Calculated properties

Task: estimate the r2SCAN meta-GGA result for WRe6B3 (tungsten rhenium boride) (space group P63mc).
Answer: magnetic moment 0.00 μB per atom

Task: estimate the r2SCAN+rVV10 result for Ni4SiSe2 (space group P21/m) (remark: the magnetic order is undecided).
Answer: magnetic moment 0.01 μB per atom

Q: What does r2SCAN+rVV10 give for ZnLi2SiS4 (space group Pmn21)?
A: The magnetic moment is 0.00 μB per atom.

Q: What does r2SCAN meta-GGA give for RbCdIn2P3 (rubidium cadmium indium phosphide) (space group Ama2)?
A: The magnetic moment is 0.00 μB per atom.

Q: What does DFT (PBE) give for the Tb-Cd compound TbCd2 (space group P6/mmm) (remark: 4f moments left out)?
A: The magnetic moment is 0.00 μB per atom.

Task: estimate the rev-vdW-DF2 result for HoHBr2 (space group P63/mmc) (remark: 4f moments left out).
Answer: magnetic moment 0.00 μB per atom

Task: estimate the r2SCAN meta-GGA result for YbMnB4 (ytterbium manganese boride) (space group Cmmm).
Answer: magnetic moment 0.00 μB per atom

Q: What does DFT (PBE) give for Ba2Ta4O11 (barium tantalum oxide) (space group Pm)?
A: The magnetic moment is 0.00 μB per atom.

Task: estimate the r2SCAN+U result for Ba2VWO6 (barium vanadium tungsten oxide) (space group R-3m).
Answer: magnetic moment 0.00 μB per atom

Q: What does DFT (PBE) give for the Mg-In-Bi compound Mg2In5Bi (space group P4/mmm)?
A: The magnetic moment is 0.00 μB per atom.

Task: estimate the r2SCAN meta-GGA result for Ca2Rh2PdSi (calcium rhodium palladium silicide) (space group C2/m).
Answer: magnetic moment 0.00 μB per atom

Task: estimate the r2SCAN+D3 result for rubidium hydroxide (RbOH) (space group Cmc21).
Answer: magnetic moment 0.00 μB per atom

Q: What does DFT (PBEsol) give for TlSe-type TlInTe2 (space group I4/mcm)?
A: The magnetic moment is 0.00 μB per atom.

Task: estimate the r2SCAN meta-GGA result for AgYMgTe3 (silver yttrium magnesium telluride) (space group R3m).
Answer: magnetic moment 0.00 μB per atom

Q: What does r2SCAN+U+rVV10 give for KLiMn2O4 (potassium lithium manganese oxide) (space group Pmn21)?
A: The magnetic moment is 0.00 μB per atom.

Q: What does r2SCAN+rVV10 give for calcium hexafluoroplumbate (CaPbF6) (space group R-3)?
A: The magnetic moment is 0.00 μB per atom.

Q: What does r2SCAN meta-GGA give for cubic titanium pyrophosphate (space group Pa-3)?
A: The magnetic moment is 0.00 μB per atom.

Task: estimate the r2SCAN meta-GGA result for LiNiZnSi (lithium nickel zinc silicide) (space group F-43m).
Answer: magnetic moment 0.00 μB per atom

Task: estimate the r2SCAN+rVV10 result for NbTa2Br6Cl (space group I4/mmm).
Answer: magnetic moment 0.00 μB per atom

Q: What does r2SCAN+U give for K4Cr3F12 (potassium chromium fluoride) (space group P4/mmm)?
A: The magnetic moment is 0.21 μB per atom.

Q: What does r2SCAN meta-GGA give for the Hf-Ta compound Hf3Ta2 (space group R-3m)?
A: The magnetic moment is 0.00 μB per atom.

Task: estimate the r2SCAN+rVV10 result for CaMgFe4P4 (space group P4/mmm).
Answer: magnetic moment 0.00 μB per atom

Task: estimate the r2SCAN+U result for Rb2Co2O5 (rubidium cobalt oxide) (space group Fdd2).
Answer: magnetic moment 0.00 μB per atom

Task: estimate the DFT (PBEsol) result for BaBr2F8 (space group I422).
Answer: magnetic moment 0.00 μB per atom